DFT results

Within r2SCAN, Co substituting for Ni at the Σ3 (111)[1-10] symmetric tilt grain boundary in CsCl-type NiAl (7.04 solute atoms per nm²) (remark: the functionals differ on the solute's moment) is found to have a magnetic moment of the Co solute of 0.88 μB.